DFT results

## an O vacancy near the interface of amorphous Al2O3 on ZnO(11-20), 2.3 Å into the ZnO from interface 1, total charge 0, reaction: the O vacancy + H2 → 2 H on its cations
HISS results
remark: one path at one site in one model; more than one step, with one saddle converged; not checked against measurements
E_a (forward): 0.28 eV
reverse barrier: 1.67 eV

## •N≡Ga3 center near the SiO2 interface with polar Al0.25Ga0.75N surfaces, 1.0 Å into the Al0.25Ga0.75N from interface 2, the N face, (000-1), of Al0.25Ga0.75N against SiO2, total charge 0, reaction: N-H + H′2 → N-H′ + HH′
RPBE results
remark: one path at one site in one model; not checked against measurements
E_a (forward): 3.52 eV
reverse barrier: 3.52 eV
reaction energy, ΔE: 0.00 eV

## vacant N site near the boundary between Al2O3 and GaN(0001), 3.5 Å into the GaN from interface 2, the N face, (000-1), of GaN against Al2O3, total charge +2, reaction: H in the N vacancy → the vacancy + H on a nearby anion
HISS results
remark: one path at one site in one model; not checked against measurements
E_a (forward): 2.73 eV
reverse barrier: 1.51 eV
reaction energy, ΔE: 1.22 eV

## near-interface O dangling bond back-bonded to two Al for amorphous Al2O3 on monolayer MoS2, 1.7 Å into the amorphous Al2O3 from interface 1, total charge 0, reaction: O-H + H′2 → O-H′ + HH′
RPBE results
remark: one path at one site in one model; an end point may not be fully relaxed; more than one step, with one saddle converged; the path dips below its start; not checked against measurements
E_a (forward): 0.98 eV

## SiO2 on Si0.75Ge0.25(110) pseudomorphic to Si, Si dangling bond (backed by three Si, a centre of the Pb family) near the interface, 0.7 Å into the Si0.75Ge0.25 from interface 2, total charge 0, reaction: Si-H + HF → Si-F + H2
r²SCAN results
remark: one path at one site in one model; an end point may not be fully relaxed; not checked against measurements
E_a (forward): 1.31 eV

## a Ge dangling bond (backed by two Si and one Ge) near the interface of SiO2 on relaxed Si0.25Ge0.75(001), 0.9 Å into the Si0.25Ge0.75 from interface 1, total charge 0, reaction: Ge-H + H2O → Ge-OH + H2
HISS results
remark: one path at one site in one model; the reactants have a lower arrangement; not checked against measurements
E_a (forward): 2.12 eV

## a regular Al-O bond near the interface of Al2O3 on Ge(001), 0.9 Å into the amorphous Al2O3 from interface 1, the upper (001) face of Ge against Al2O3, total charge 0, reaction: Al-O + H2O → Al-OH + H-O
HISS results
remark: one path at one site in one model; an end point may not be fully relaxed; more than one step, with one saddle converged; the path dips below its start; not checked against measurements
E_a (forward): 0.41 eV

## regular As-As bond near the Al2O3/As-terminated GaAs(001) interface, 1.5 Å into the GaAs from interface 2, the lower As-terminated (001) face of GaAs against Al2O3, total charge 0, reaction: among the atoms of As-As + H2, a step that breaks As-As, As-H, As-H, O-Al and Al-H and forms As-H, As-H and As-H
r²SCAN results
remark: one path at one site in one model; a more direct path may be much lower; more than one step, with one saddle converged; not checked against measurements
E_a (forward): 0.88 eV
reverse barrier: 1.21 eV

## O vacancy near the interface of SiO2 on relaxed Si0.5Ge0.5(001), 0.1 Å into the Si0.5Ge0.5 from interface 1, total charge 0, reaction: Si-Si + H2 → Si-H + H-Si
HISS results
remark: one path at one site in one model; the reactants have a lower arrangement; not checked against measurements
E_a (forward): 1.66 eV
reaction energy, ΔE: -0.35 eV

## C3≡Si• dangling bond near the Al2O3/4H-SiC(0001) interface, 0.8 Å into the 4H-SiC from interface 1, the Si face, (0001), of 4H-SiC against Al2O3, total charge 0, reaction: Si• + NH3 → Si-NH2 + H
r2SCAN+rVV10 results
remark: one path at one site in one model; an end point may not be fully relaxed; more than one step, with one saddle converged; the path dips below its start; not checked against measurements
E_a (forward): 0.56 eV

## C3≡Si• dangling bond near the SiO2/4H-SiC(1-100) interface, 0.2 Å into the 4H-SiC from interface 1, total charge 0, reaction: Si• + HF → Si-F + H
r²SCAN results
remark: one path at one site in one model; the released atom ends up bonded, not free; a higher saddle may be missing; not checked against measurements
E_a (forward): 0.85 eV

## O vacancy near the amorphous ZrO2/amorphous Al2O3 interface, 1.9 Å into the amorphous Al2O3 from interface 1, total charge +2, reaction: H in the O vacancy + H on a nearby anion → the vacancy + H2
HSE results
remark: one path at one site in one model; an end point may not be fully relaxed; the reactants have a lower arrangement; not checked against measurements
E_a (forward): 0.22 eV

## O vacancy near the amorphous La2O3/amorphous SiO2 interface, 1.2 Å into the amorphous SiO2 from interface 1, total charge 0, reaction: Si-Si + H2 → Si-H + H-Si
r²SCAN results
remark: one path at one site in one model; may include a change elsewhere in the stack; not checked against measurements
E_a (forward): 2.17 eV
reverse barrier: 2.56 eV
reaction energy, ΔE: -0.39 eV

## a Ga dangling bond (backed by three N) near the interface of Al2O3 on Al0.25Ga0.75N(0001), 0.9 Å into the Al0.25Ga0.75N from interface 1, the Ga face, (0001), of Al0.25Ga0.75N against Al2O3, total charge 0, reaction: Ga-H → bare Ga + H on a nearby anion
HSE results
remark: one path at one site in one model; not checked against measurements
E_a (forward): 2.48 eV
reverse barrier: 0.77 eV
reaction energy, ΔE: 1.71 eV

## interfacial Si dangling bond (O₂Si back-bonds) at the Si(110)/SiO2 interface, 1.4 Å into the amorphous SiO2 from interface 1, total charge -1, reaction: Si-H → bare Si + H in a nearby bond
r²SCAN results
remark: one path at one site in one model; the bonds that change differ from those named; more than one step, with one saddle converged; a carrier stays in the bands, so the reacting atoms have another charge; the same calculation in HSE06 missed its lab check
E_a (forward): 2.92 eV
reverse barrier: 0.34 eV

## a Si dangling bond (backed by two Si and one O) near the interface of HfSiO4 on Si(001), 0.7 Å into the Si from interface 1, the upper (001) face of Si against HfSiO4, total charge 0, reaction: among the atoms of Si• + HCl, a step that breaks O-Hf and O-H and forms Si-H and Si-Cl
HISS results
remark: one path at one site in one model; a more direct path may be much lower; the start was held apart, and is no minimum; not checked against measurements
E_a (forward): 0.58 eV

## an N dangling bond (backed by three Ga) near the interface of Al2SiO5 on GaN(0001), 1.1 Å into the GaN from interface 2, the N face, (000-1), of GaN against Al2SiO5, total charge 0, reaction: N-H + H′2 → N-H′ + HH′
r2SCAN+rVV10 results
remark: one path at one site in one model; not checked against measurements
E_a (forward): 1.52 eV
reverse barrier: 1.52 eV
reaction energy, ΔE: 0.00 eV

## As DB (AsGaIn back-bonded) near Al2O3/In0.5Ga0.5As(001) with As termination, 1.3 Å into the In0.5Ga0.5As from interface 1, the upper As-terminated (001) face of In0.5Ga0.5As against Al2O3, total charge 0, reaction: among the atoms of As• + HCl, a step that breaks Al-O and Cl-H and forms As-H, Al-Cl, O-Al, O-Al, Al-O and Al-Cl
r2SCAN+rVV10 results
remark: one path at one site in one model; a more direct path may be much lower; may include a change elsewhere in the stack; the start is hardly a minimum; not checked against measurements
E_a (forward): 0.02 eV

## Si dangling bond (back-bonded to two Ge and one Si) near the HfO2/SiO2/Si0.75Ge0.25(001) interface with Si0.75Ge0.25 strained to Si, 0.6 Å into the Si0.75Ge0.25 from interface 4, the lower (001) face of Si0.75Ge0.25 against SiO2, total charge 0, reaction: Si-H + H2O → Si-OH + H2
r²SCAN results
remark: one path at one site in one model; not checked against measurements
E_a (forward): 1.56 eV
reverse barrier: 1.72 eV
reaction energy, ΔE: -0.17 eV